Q: What does MS-PBEl give for Cu2GeV in I4/mmm (+2% [110] uniaxial strain)?
A: The density of states within about 0.2 eV of the Fermi energy is 0.796 states/eV per atom and the ⟨vF⟩ is 3.724 10⁵ m/s.

Task: estimate the LDA result for HfNi4Si4Zr in Cmmm.
Answer: density of states within about 0.2 eV of the Fermi energy 0.580 states/eV per atom

Task: estimate the GGA-PBEsol result for C15 ScAl2 in Fd-3m.
Answer: density of states within about 0.2 eV of the Fermi energy 0.632 states/eV per atom

Q: What does LDA (VWN) give for CrIrTe in Cmcm (at 4 GPa)?
A: The density of states within about 0.2 eV of the Fermi energy is 0.452 states/eV per atom.

Q: What does HSE06 give for AlCo3Mo2 in P4/mmm (lattice fixed to that of Ti3Mo2Al)?
A: The density of states within about 0.2 eV of the Fermi energy is 0.364 states/eV per atom, the spin polarisation of the electronic states near the Fermi level is 26.14 % and the maximum site-projected spin moment is 2.048 μ_B.

Q: What does r²SCAN give for YNiCuZn in R3m (-1% uniaxial strain along [11-20])?
A: The density of states within about 0.2 eV of the Fermi energy is 0.542 states/eV per atom, the ⟨vF⟩ is 5.452 10⁵ m/s, the strain-induced change in total energy is 0.615 meV atom⁻¹ and the uniaxial stress (+ tensile, − compressive) is -1.227 GPa.

Q: What does GGA-PBEsol give for LaNiO2 in P4/mmm (+0.8% uniaxial strain along [001])?
A: The density of states within about 0.2 eV of the Fermi energy is 0.316 states/eV per atom, the ⟨vF⟩ is 4.876 10⁵ m/s, the spin polarisation of the electronic states near the Fermi level is -9.36 % and the maximum site-projected spin moment is 0.127 μ_B.

Q: What does TASK give for MnSb2Ti in P-3m1?
A: The density of states within about 0.2 eV of the Fermi energy is 0.283 states/eV per atom, the ⟨vF⟩ is 4.306 10⁵ m/s, the spin polarisation of the electronic states near the Fermi level is 1.16 % and the maximum site-projected spin moment is 4.143 μ_B.

Task: estimate the HSE12 result for Cu2Ni5Ti in I4/mmm.
Answer: density of states within about 0.2 eV of the Fermi energy 0.199 states/eV per atom

Q: What does HSEsol give for Ag2Al in Pmmn?
A: The density of states within about 0.2 eV of the Fermi energy is 0.289 states/eV per atom.

Q: What does r2SCAN-L give for AsC2V4Zn in P-6m2?
A: The density of states within about 0.2 eV of the Fermi energy is 0.555 states/eV per atom.

Task: estimate the WC result for NbSn2 in P6422.
Answer: density of states within about 0.2 eV of the Fermi energy 0.571 states/eV per atom

Task: estimate the BEEF-vdW result for InMg3Pb2Pd2Ru in Amm2 (lattice fixed to that of Mg3RuPd2InGe2) (remark: doubtful).
Answer: density of states within about 0.2 eV of the Fermi energy 0.408 states/eV per atom

Task: estimate the GGA-PBEsol result for BaPd2Sb2Zr in P-3m1 (+3% (0001) biaxial strain, out-of-plane dimension fixed).
Answer: density of states within about 0.2 eV of the Fermi energy 0.586 states/eV per atom, strain-induced change in total energy 28.20 meV atom⁻¹ and avg. in-plane stress (+ = tension) 5.784 GPa

Task: estimate the HSE06 result for B2 rhodium aluminide.
Answer: density of states within about 0.2 eV of the Fermi energy 0.168 states/eV per atom and ⟨vF⟩ 8.432 10⁵ m/s

Task: estimate the BEEF-vdW result for NiPt2Ta in I4/mmm (+1% [001] uniaxial strain).
Answer: density of states within about 0.2 eV of the Fermi energy 0.438 states/eV per atom, ⟨vF⟩ 4.671 10⁵ m/s, strain-induced change in total energy 1.052 meV atom⁻¹ and uniaxial stress (+ tensile, − compressive) 2.330 GPa

Task: estimate the HSE06 result for 1T-nickel ditelluride.
Answer: density of states within about 0.2 eV of the Fermi energy 0.440 states/eV per atom and ⟨vF⟩ 6.039 10⁵ m/s

Q: What does HSE06 give for Cu2PtSc2 in I4/mmm?
A: The density of states within about 0.2 eV of the Fermi energy is 0.354 states/eV per atom.

Task: estimate the r²SCAN result for MnPtCo2 in P4/mmm.
Answer: density of states within about 0.2 eV of the Fermi energy 0.641 states/eV per atom, ⟨vF⟩ 4.663 10⁵ m/s, spin polarisation of the electronic states near the Fermi level -48.77 % and maximum site-projected spin moment 3.597 μ_B

Q: What does OFR2 give for CuPd5 in R32?
A: The density of states within about 0.2 eV of the Fermi energy is 1.910 states/eV per atom.

Q: What does HSE06 give for Mn2V in Fd-3m?
A: The density of states within about 0.2 eV of the Fermi energy is 0.671 states/eV per atom.

Q: What does MS0 give for N5Zr4 in I4/m?
A: The density of states within about 0.2 eV of the Fermi energy is 0.189 states/eV per atom.

Q: What does LDA give for AgCaGa3 in I-4m2?
A: The density of states within about 0.2 eV of the Fermi energy is 0.339 states/eV per atom.

Q: What does HISS give for 3R-tantalum(IV) selenide in R3m (at p = 4 GPa)?
A: The density of states within about 0.2 eV of the Fermi energy is 0.596 states/eV per atom and the ⟨vF⟩ is 3.573 10⁵ m/s.